First-principles data

- orthorhombic Cr2Fe (Cmcm): MVS average DOS within approximately ±0.2 eV of the Fermi level 0.861 states/eV per atom, spin polarisation of the electronic states near the Fermi level 39.13 %, largest local spin magnetic moment μ_spin 2.529 μB
- Rb2MgCl2Br2 (I4/mmm): DFT (LDA) θ_D from elastic constants 182.4 K
- PuCo3 (R-3m): DFT-r2SCAN total magnetic moment per atom 1.88 Bohr magnetons per atom
- hexagonal Sc2HfO (P63/mmc): OFR2 average DOS within approximately ±0.2 eV of the Fermi level 0.807 states/eV per atom
- orthorhombic HfZr2Pt4Bi4 (Aem2): DFT-r2SCAN E_f -0.76 eV per atom
- monoclinic ordered In0.75Ga0.25Se0.75S0.25 (Cm), (100) biaxial strain, ε = -2%: MACE-MPA-0+D3(BJ) (machine-learned potential) strain energy E_s 7.364 meV atom⁻¹, mean in-plane normal stress in the tension-positive convention -2.184 GPa
- monoclinic ordered Rb1.5K0.5ZnPb (Pm), (001) biaxial strain, ε = -1.5%: CAM-B3LYP calculated energy band gap 2.53 eV
- orthorhombic Ta5VCo10 (Immm), (001) biaxial strain, ε = +1.5%: DFT-PBEsol (remark: doubtful) strain energy E_s 5.924 meV atom⁻¹
- Zr2TaC2 (C2/c): DFT-r2SCAN bulk modulus 190 GPa
- cubic CdSe (Fm-3m), strained +1.8% in shear between [110] and [001]: MS-B86bl average band velocity magnitude at E_F 3.553 10⁵ m/s, strain energy E_s 0.638 meV atom⁻¹, τ 0.497 GPa
- tetragonal Li2TlCl5 (I4mm): DFT-HSE06 calculated energy band gap 3.39 eV
- VNi2Se6 (C2/m): DFT-HSE06 calculated energy band gap 0.00 eV
- tetragonal Fe2Pt5Ni2Si (P4/mmm): DFT-HSE06 (remark: doubtful: it includes the strain energy of another functional's geometry) E_f -0.41 eV per atom
- hexagonal LaPdIn (P-6m2): AM05 average DOS within approximately ±0.2 eV of the Fermi level 0.756 states/eV per atom, average band velocity magnitude at E_F 4.327 10⁵ m/s
- Ta3W2Mo (Cmmm), -0.5% biaxial strain in the (100) plane: DFT-r2SCAN average DOS within approximately ±0.4 eV of the Fermi level 0.742 states/eV per atom, mean in-plane normal stress in the tension-positive convention -1.465 GPa
- orthorhombic ordered In0.5Al0.5P0.25As0.75 (Cmmm): DFT-r2SCAN (remark: doubtful) extinction coefficient at 589 nm 1.147
- orthorhombic RuCoNi2 (Imm2), +1.5% [001] uniaxial strain, lateral dimensions fixed: DFT-r2SCAN total magnetic moment per atom 1.02 Bohr magnetons per atom
- W6Cu7 (R-3m), +2% uniaxial strain along [1-100]: SevenNet-0 (machine-learned potential) strain energy E_s 1.648 meV atom⁻¹, applied uniaxial stress (σ > 0 for tension) 2.906 GPa
- rhombohedral Ni3CuAl3 (R3m): SevenNet-0 (machine-learned potential) (remark: without LO-TO splitting) highest optical phonon frequency at Γ 421 cm-1
- monoclinic Zr4HfAlN6 (C2/m), (001) biaxial strain, ε = +1%: DFT-r2SCAN cell parameter a 12.49 Å, b 3.292 Å, c lattice constant 8.013 Å, ρ 6.950 g/cm^3, mean nearest-neighbor separation 2.052 Å, minimum first-shell distance around Zr 2.051 Å
- In2BiSe (R-3m): DFT-PBEsol (remark: doubtful) ΔE vs. C2/m order 21.20 meV atom⁻¹
- Cs2PuO2Cl4 (C2/m): TASK total magnetic moment per atom 0.22 Bohr magnetons per atom
- orthorhombic MgHfZnCd (Pmmm): vdW-DF-cx average DOS within approximately ±0.4 eV of the Fermi level 0.432 states/eV per atom
- cubic NaBaHgBi (F-43m), (111) biaxial strain, ε_∥ = +1.5%, ε_⊥ = 0: MS2 (remark: doubtful) hole effective mass (harmonic mean over directions) 0.202 m_0
- trigonal Sc2TiN3 (P-3m1): RPA@r²SCAN E_f -1.97 eV per atom
- rhombohedral Na4CuP2 (R-3m): DFT-r2SCAN ρ 2.177 g/cm^3, mean nearest-neighbor separation 2.587 Å, cell parameter a 4.849 Å, c lattice constant 24.44 Å, avg. NN distance at the Cu site (2 neighbors) 2.134 Å
- monoclinic NiAl2 (C2/m), (100) biaxial strain, ε = -0.75%: DFT-r2SCAN cell parameter a 13.39 Å, b 2.758 Å, c lattice constant 4.426 Å, ρ 4.755 g/cm^3, mean nearest-neighbor separation 2.480 Å, minimum first-shell distance around Ni 2.451 Å
- cubic Gd4Ru7Ge6 (Im-3m): PBE+U cell parameter a 8.427 Å
- Zn4S3Se (P-4m2): DFT-PBEsol mean atomic volume 20.0 Å³/atom
- AgHgSI (Pmma), +1.6% biaxial strain in the (001) plane: GW (G₀W₀@r²SCAN) calculated energy band gap 2.40 eV
- orthorhombic YScZr6Cu4 (Pmm2): r²SCAN+D3(BJ)-ATM (remark: doubtful: it includes the strain energy of another functional's geometry) ΔE vs. I4mm order -0.764 meV atom⁻¹
- tetragonal CaRuO4 (I41/amd): r²SCANh calculated energy band gap 2.10 eV